DFT results

- CoCuSn8 in C222: PBEsol cell volume per atom 22 A^3/atom
- sulvanite-type Cu3TaSe4, +0.8% uniaxial deformation along [111]: r2SCAN+D3(BJ) cell volume per atom 22 A^3/atom